At the SevenNet-0 (machine-learned potential) level, NbIr<sub>2</sub>Co (space group Ama2, No. 40) (lattice parameters set to WIr<sub>2</sub>Co values) shows a bulk modulus B of 318 GPa.
At the DFT-r2SCAN level, C14H24N2NiO15P4 (space group C2/c) shows a largest on-site spin moment of 1.685 Bohr magnetons.
At the DFT-HSE06 level, YAgSSe (space group P2<sub>1</sub>, No. 4) (pressure: 4 GPa) shows a lattice parameter a of 4.082 Å, a unit-cell parameter b of 6.550 Å, a c-axis lattice parameter of 6.547 Å, a mass density of 5.841 g/cm^3, an average nearest-neighbor distance ⟨d<sub>NN</sub>⟩ of 2.635 Å and a shortest Y–neighbor distance in the first coordination shell of 2.696 Å.
At the DFT-r2SCAN level, W<sub>2</sub>NbGe<sub>2</sub> (space group P4/mbm, No. 127) shows a mass density of 12.70 g/cm^3, an average nearest-neighbor distance ⟨d<sub>NN</sub>⟩ of 2.625 Å, a lattice parameter a of 7.041 Å, a c-axis lattice parameter of 3.195 Å and an average nearest-neighbor distance at the 6-coordinate W site of 2.609 Å.